DFT results

PbPtS2Se2 (Imm2); GGA-PBEsol; volume: 25.0 Å³/atom
CeIrSi3 (cerium iridium silicide) (I4mm); r²SCAN (remark: doubtful); volume: 17.7 Å³/atom